{"formula": "Hf(NH3)Cp2Cl2 adsorbed on Hf/N-terminated HfN(100)", "xc": "rev-vdW-DF2", "remark": "some starts fell apart, so it may be short-lived", "length of the C–H bond in the adsorbed state [angstrom]": 1.14, "longest intra-adsorbate Hf-Cl bond length [angstrom]": 2.58, "length of the Hf–N bond in the adsorbed state [angstrom]": 2.33}